HISS gives orthorhombic CrFeIr2 (Pmmm) (under biaxial strain of +3% in the (001) plane, other dimensions fixed) an average DOS within approximately ±0.2 eV of the Fermi level of 0.481 states/eV per atom and a spin polarization near the Fermi level of -3.07 %.

DFT (PBEsol) predicts that rhombohedral Ta3WB3 (R3m) (+2.25% uniaxial deformation along [0001], cell otherwise fixed) has an average DOS within approximately ±0.2 eV of the Fermi level of 0.433 states/eV per atom, a strain energy per atom of 7.710 meV per atom and a uniaxial tensile stress (negative in compression) of 8.657 GPa.

MACE-MPA-0 (machine-learned potential) predicts that tetragonal Ba2Ca2As2O (I4/mmm) has a volume of 28 Å³ per atom.

DFT (LDA) predicts that BaCaGeS4 (P21/m) has a computed E_gap of 2.2 eV.

MACE-MPA-0 (machine-learned potential) gives rhombohedral In3IrO6 (R-3) a lowest Γ-point phonon frequency excluding acoustic modes (imaginary reported as negative) of 93.53 cm-1.

PBEsol+DMFT gives tetragonal VHfTaO6 (P42nm) a long-time d-shell moment in the paramagnet (maximum over sites) of 1.948 Bohr magnetons and a largest instantaneous d-electron local moment of 2.144 Bohr magnetons.

HSE12 predicts that Pd3In (Pm-3m) has an average DOS within approximately ±0.2 eV of the Fermi level of 0.339 states/eV per atom and a ⟨vF⟩ of 7.919 10⁵ m/s.

vdW-DF-cx predicts that orthorhombic BaPdP2 (Cmcm) has an average DOS within approximately ±0.2 eV of the Fermi level of 0.357 states/eV per atom.

DFT (r2SCAN) predicts that BaPd2Cd (Pmmn) has a ρ of 7.507 g cm⁻³, an average distance from each atom to its closest neighbor of 2.839 Å, an a-axis length of 4.635 Å, a b-axis lattice constant of 7.399 Å, a c-axis lattice parameter of 5.966 Å and a mean distance d_avg of the 6 nearest atoms from the Cd site of 2.739 Å.

DFT (PBEsol) predicts that rhombohedral Hg3Be2S5 (R3m) (uniaxial strain ε = -3% along [0001]) has a directionally averaged hole effective mass (harmonic mean) of 0.183 m_e, a strain energy per atom of 6.603 meV per atom and a uniaxial tensile stress (negative in compression) of -3.287 GPa.

MGGAC predicts that C12Cl8N4O2 (C2/m) has a computed minimum direct energy gap of 1.419 eV.

M06-SX predicts that orthorhombic NbMoB2 (Amm2) has a computed E_gap of 0.0 eV.

rVV10 gives monoclinic TaMo3Se6Te2 (Cm) a ΔHf of -0.5 eV atom⁻¹.

DFT (r2SCAN) predicts that monoclinic RbFeSe2 (C2/c) (remark: doubtful: it includes the strain energy of another functional's geometry) has a ΔHf of -0.9 eV atom⁻¹.

EAM (force field) gives tetragonal CoCu3Al (I4mm) (remark: without LO-TO splitting) a highest-frequency Γ mode without LO–TO splitting of 273 cm-1.

PET-OMAD-S+D3(BJ) (machine-learned potential) gives Hg2SnSiP4 (I-4) an isotropic shear modulus μ (Hill approximation) of 31.70 GPa, an E_VRH of 84.03 GPa, a C11 of 109.1 GPa, a C12 of 66.45 GPa, a C13 of 67.03 GPa and a C33 of 103.0 GPa.